According to HSE06 ΔSCF on r2SCAN+rVV10 geometries, a Ta atom (in Cl4Ta; bonded to 4 Cl, and to 2 O of the surface) of reacted TaCl5 (split into Cl4Ta (on Hf and O) and Cl (on Hf)) on pristine monoclinic HfO2(001) (0.95 nm⁻² coverage) (remark: not checked against measurements; the surface is metastable, as it has a lower form; other products may be lower; less sure for a transition metal in a compound) has a core-level Ta 4f7/2 binding-energy shift (relative to Ta bonded to 5 Cl in gaseous TaCl5) of -1.48 eV. At the r2SCAN ΔSCF on r2SCAN+rVV10 geometries level, a surface Ta atom (bonded to H and 3 N; level with the adsorbate-free surface's top heavy atom) beside reacted acetic acid (split into C2H3O (on Ta), O (on Ta) and H (on Ta)) on bare θ-TaN(0001), ending in Ta (1.12 nm⁻² coverage) (remark: its lab check passed, but had no case like this; the surface is metastable, as it has a lower form; other products may be lower) shows a core-level Ta 4f7/2 binding-energy shift (relative to the substrate's own line) of -0.80 eV, an initial-state part of the Ta 4f7/2 shift (relative to the substrate's own line) of -0.37 eV and a final-state (screening) part of the Ta 4f7/2 shift (relative to the substrate's own line) of -0.43 eV. According to PBEsol ΔSCF on r2SCAN+rVV10 geometries, a Ta atom (bonded to 5 Cl, and to 4 Al of the surface) of intact adsorbed TaCl5 on adsorbate-free Al(111) (0.91 nm⁻² coverage) (remark: not checked against measurements; less sure for a transition metal in a compound) has a core-level Ta 4f7/2 binding-energy shift (relative to Ta bonded to 5 Cl in gaseous TaCl5, after adding the adsorbate-free surface's work function) of -5.43 eV.